Computed values

HSE06 on r2SCAN+rVV10 geometries run on a free-standing (001) film of 6 cation layers cut from tetragonal (P42/nmc) Hf0.5Zr0.5O2, indexed on a 3.6 × 3.6 × 5.2 Å cell, Hf and Zr in alternate planes, with 1 × (O added as a peroxide) on each face per 26 Å² cell (remark: not checked against measurements; the k-mesh can miss a band edge) finished: electron affinity from the bulk CBM, averaged over both surfaces = 3.01 eV
one-shot HSE06 on r2SCAN+rVV10 orbitals and geometries run on free-standing (001) slab of polar orthorhombic (Pca21) HfO2 with 8 cation layers, [001] polar axis, two-sided H2O adsorption, 2 per side per 26 Å² cell, sides defined by the as-cut polarization (remark: not checked against measurements; the lowest empty level may be a vacuum state; the film left that phase as it relaxed, and what it became depends on the search; sensitive to the arrangement of H; the k-mesh can miss a band edge) finished: electron affinity of the positive polar surface = 0.63 eV, electron affinity of the negative polar surface = 1.08 eV, calculated band-gap energy (counting any surface states) = 5.01 eV
one-shot HSE06 on r2SCAN+rVV10 orbitals and geometries run on free-standing brookite TiO2(100) slab with 6 cation layers, indices based on a 9.2 × 5.4 × 5.1 Å unit cell, +2% in-plane biaxial strain, no adsorbates (remark: not checked against measurements; one-shot gaps come out too wide in this compound; the k-mesh can miss a band edge) finished: electron affinity from the bulk CBM, averaged over both surfaces = 4.54 eV
r2SCAN+rVV10 run on freestanding ZrO2 membrane with (111) faces and 8 cation layers, derived from the cubic Fm-3m polymorph, uncovered surfaces, symmetry kept fixed (remark: not checked against measurements; keeps its phase only while its symmetry is held; the k-mesh can miss a band edge) finished: electron affinity from the bulk CBM, averaged over both surfaces = 3.30 eV
one-shot HSE06 on r2SCAN+rVV10 orbitals and geometries run on free-standing β-Ga2O3 (-201) slab (C2/m phase) with 6 cation layers, indexed with a = 12.2 Å, b = 3.0 Å, c = 5.8 Å, (2×1) slab, each surface with 2 adsorbed HF per 45 Å² (remark: not checked against measurements; sensitive to the arrangement of H; the k-mesh can miss a band edge) finished: electron affinity from the bulk CBM, averaged over both surfaces = 3.81 eV
r2SCAN+rVV10 run on a free-standing (100) film of 6 cation layers cut from cubic (fluorite, Fm-3m) CeO2, with 3 H2O taken up on each face per 29 Å² cell (remark: not checked against measurements; some molecules are loosely bound and turn easily; sensitive to the arrangement of H; the k-mesh can miss a band edge) finished: depth of the bulk conduction band minimum below the higher of the two surface vacuum levels = 4.82 eV, electron affinity from the bulk CBM at the surface with the lower vacuum level = 4.54 eV
r2SCAN+rVV10 run on unsupported (11-20) slab of corundum-type α-Al2O3 (space group R-3c) containing 6 cation layers, 2 O removed from each face of the 36 Å² slab cell with 2 F added for each one, indexed using cell edges of 4.8, 4.8 and 13.0 Å (remark: not checked against measurements; the k-mesh can miss a band edge) finished: electron affinity from the bulk CBM, averaged over both surfaces = 2.45 eV
one-shot HSE06 on r2SCAN+rVV10 orbitals and geometries run on free-standing rock-salt (Fm-3m) MgO(110) slab with 10 cation layers, 2×2 cell, with 1 × (3 O replaced by 2 N) on each face per 50 Å² cell (remark: not checked against measurements; the k-mesh can miss a band edge) finished: electron affinity from the bulk CBM, averaged over both surfaces = -0.14 eV
one-shot HSE06 on r2SCAN+rVV10 orbitals and geometries run on freestanding (10-10)-oriented film of wurtzite AlN (P63mc, 6 cation layers thick), biaxially strained by +2%, no adsorbates (remark: not checked against measurements; the k-mesh can miss a band edge) finished: electron affinity from the bulk CBM, averaged over both surfaces = 1.59 eV
r2SCAN+rVV10 run on freestanding (0001)-oriented film of wurtzite GaN (P63mc, 6 cation layers thick), 2 by 2 cell, the positive face taking up 3 Cl⁻ and the negative face the same number of H⁺ for every 35 Å² (remark: not checked against measurements; sensitive to the arrangement of H; the k-mesh can miss a band edge) finished: electron affinity of the P+ face measured from the bulk E_C = 5.69 eV, electron affinity (EA) based on the bulk conduction band edge, on the face with negative polarisation charge = 1.99 eV